Computed values

MgCoO2 (space group P4/mmm) by PBEsol (remark: not the ground state) -> magnetic moment per atom 0.56 μ_B/atom
Fe3PbSn2 (space group No. 191) by optPBE-vdW (remark: not the ground state) -> magnetic moment per atom 1.01 μ_B/atom